Computed values

Task: estimate the PBEsol result for the band of the Si-O stretch of OH bonded to Si (2 modes per cell) at the reacting site after the step O-MoCl4* + H2O → O-MoCl3(OH)* + HCl (earlier: MoCl5 binds at O-H and loses Cl as HCl) on α-cristobalite SiO2(101) with 4.9 single silanols per nm² (1.6 nm² cell) (remark: not checked against measurements; the product may have lower forms).
Answer: infrared intensity (per cell, field normal to the surface) 19 km/mol

Task: estimate the r²SCAN+rVV10 result for the band of the P-H stretch of PH2 bonded to Si (2 modes per cell) at the reacting site after the step PH3(g) → PH2* + H* (at the two atoms of one dimer (bare Si and bare C)) on clean (2 × 1) Si(001) surface (in-plane cell area of 2.4 nm²) (remark: not checked against measurements; the product may have lower forms).
Answer: infrared intensity (per cell, field normal to the surface) 3.5 km/mol

Q: What does PBEsol give for the band of the Mo-O stretch of O bonded to Ge and Mo (one mode per cell) at the reacting site after the step MoO2Cl2 → MoO2Cl* + Cl* on bare Ge(100), with buckled dimers (p(2×2)) (1.3 nm² cell) (remark: not checked against measurements; the product may have lower forms)?
A: The infrared intensity (per cell, field normal to the surface) is 0.2 km/mol.

Q: What does rev-vdW-DF2 give for the band of the rock of CH3 bonded to Al (the lower in wavenumber of 2 such; one mode per cell) at the reacting site after the step AlMe2* → AlMe* + Me* (earlier: AlMe3 monomer dissociates at its bond to Me) on amorphous InGaZnO₄ with no adsorbates (in-plane cell area of 1.2 nm²) (remark: not checked against measurements; one small patch, and a learned potential made the glass; the product may have lower forms)?
A: The infrared intensity (per cell, field normal to the surface) is 0.3 km/mol.

Q: What does PBEsol give for the band of the rock of CH3 bonded to O (2 modes per cell) at the reacting site before the step OMe* → H2C=O* + H* (earlier: OMe is adsorbed alone) on pristine Mo(110) (in-plane cell area of 1.1 nm²) (remark: not checked against measurements)?
A: The infrared intensity (per cell, field normal to the surface) is 0.1 km/mol.

Task: estimate the r²SCAN+rVV10 result for the band of the Si-N stretch of NH2 bonded to Si (mixed with the motion of the slab's own bonds; one mode per cell) at the reacting site before the step N-H* + B2H6 → N-B2H5* + H2 on NH₂/NH-terminated β-Si₃N₄(0001) (6.0 NH₂ nm⁻², 6.0 NH nm⁻²) (in-plane cell area of 1.5 nm²) (remark: not checked against measurements).
Answer: infrared intensity (per cell, field normal to the surface) 21 km/mol

Q: What does PBEsol give for the band of the symmetric Si-C stretch of CH3 bonded to Si (the higher in wavenumber of 2 such; one mode per cell) at the reacting site after the step N-H* + SiMe3(NMe2) → N-SiMe3* + HNMe2 on AlN(10-10) with NH₂ and H coadsorbed one per site on all first-layer Al and N atoms respectively (in-plane cell area of 0.9 nm²) (remark: not checked against measurements; the product may have lower forms; less sure, as it couples to atoms that were held; rough, from few k-points)?
A: The infrared intensity (per cell, summed over both in-plane directions) is 110 km/mol.

Task: estimate the rev-vdW-DF2 result for the band of the O-H stretch of hydrogen-bonded OH bonded to two Al (the lower in wavenumber of 2 such; one mode per cell) at the reacting site before the step O-SiMe3* + Al2Me6 → O-Al2Me5* + SiMe4 (earlier: SiMe3(NMe2) binds at O-H and loses NMe2 as HNMe2) on hydroxyl-covered (0001) face of alpha-Al₂O₃ with 15.3 bridged OH groups/nm² (in-plane cell area of 1.4 nm²) (remark: not checked against measurements).
Answer: infrared intensity (per cell, field normal to the surface) 0.0 km/mol